compound	symmetry	case	theory	remark	result
Co<sub>2</sub>FeSi	Fm-3m	-2.4% [001] uniaxial strain	HSEsol	-	lowest zone-center optical phonon frequency (negative if imaginary) 266.2 cm⁻¹
Al<sub>5</sub>P<sub>2</sub>As<sub>2</sub>Bi	R3m	-1% biaxial strain parallel to (0001)	PBEsol	-	lowest zone-center optical phonon frequency (negative if imaginary) 31.53 cm⁻¹
LiB	P6<sub>3</sub>/mmc	-	RPA@r2SCAN	-	formation energy -0.2 eV atom⁻¹
Hf3ZrO8	Pm	-	r2SCAN+D3(BJ)	doubtful: it includes the strain energy of another functional's geometry	mixing enthalpy with respect to Pnma HfO<sub>2</sub> and Pnma ZrO<sub>2</sub> 0.358 meV per atom